Simulation summary

We ran ωB97M-V/SMD//B3LYP-D4 on the cleavage of the Al–N bond by aqueous HF2⁻ in the AlF2(H2O)-NHAl(OH)2(H2O) cluster model of AlN (with 3 extra explicit water molecules and 1 M etchant, route where the new group first attaches to the metal) (remark: this method missed its lab check; includes the metal's uptake of water; the metal may hold too few waters; forms with a further bridge, which can be much lower, were left out) and found that its ΔE_elec of the product complex vs. separated reactants is -185.6 kJ/mol. We ran ωB97M-V/SMD//B3LYP-D4 on aqueous-phase scission of the silicon–oxygen bond in Si(OH)F2-OSiH3 (a molecular model for SiO2) by H3PO4 (3 added explicit waters, c(etchant) = 1 mol/L, along the associative path) (remark: this method missed its lab check) and found that its ΔE_elec of the product complex vs. separated reactants is -28.1 kJ/mol. When the aqueous-phase H2O2 oxidation of the SiF3-SiH2SiH3 cluster model of Si at its Si-Si bond (3 more waters included explicitly, 1 mol dm⁻³ etchant, oxidation proceeds stepwise) is calculated with ωB97M-V/SMD//B3LYP-D4 (remark: this method missed its lab check), the ΔE_elec of the product complex vs. separated reactants is -581.2 kJ/mol. We ran ωB97M-V/SMD//B3LYP-D4 on H3PO4-mediated Si–N bond cleavage in the Si(NH2)2(OH)-NHSiH3 cluster model of SiN_x in water (1 further explicit water, etchant at 1 mol/L, associative path) (remark: this method missed its lab check) and found that its ΔE_elec of the product complex vs. separated reactants is -140.3 kJ/mol. We ran ωB97M-V/SMD//B3LYP-D4 on the cleavage of the Si–Si bond in the Si cluster model Si(SiH3)(OH)2-SiH3 by aqueous F⁻ (6 added explicit waters, c(etchant) = 1 mol/L, along the associative path) (remark: this method missed its lab check) and found that its ΔE_elec of the product complex vs. separated reactants is -145.4 kJ/mol. When HF-mediated aqueous cleavage of the Si-O bond, deposited-SiO2 cluster model Si(OH)3-OC(O)CH3 (3 added explicit waters, c(etchant) = 1 mol/L, along the associative path) is calculated with ωB97M-V/SMD//B3LYP-D4 (remark: this method missed its lab check), the ΔE_elec of the product complex vs. separated reactants is -79.2 kJ/mol. We ran ωB97M-V/SMD//B3LYP-D4 on aqueous-phase scission of the indium–phosphorus bond in In(OH)2(H2O)-PH2 (a molecular model for InP) by HF (with 4 extra explicit water molecules and 1 M etchant, route where the new group first attaches to the metal) (remark: this method missed its lab check; includes the metal's uptake of water; the metal may hold too few waters) and found that its ΔE_elec of the product complex vs. separated reactants is -72.1 kJ/mol. When H3PO4-mediated Si–N bond cleavage in the SiF3-N(SiH3)2 cluster model of SiN_x in water (6 added explicit waters, c(etchant) = 1 mol/L, along the associative path) is calculated with ωB97M-V/SMD//B3LYP-D4 (remark: this method missed its lab check), the ΔE_elec of the product complex vs. separated reactants is -78.7 kJ/mol. When Si–H oxidation in SiH(SiH3)(OH)–H (Si cluster model) by CH3CO3H(aq) (3 more waters included explicitly, 1 mol dm⁻³ etchant, oxidation proceeds stepwise) is calculated with ωB97M-V/SMD//B3LYP-D4 (remark: this method missed its lab check), the ΔE_elec of the product complex vs. separated reactants is -489.9 kJ/mol.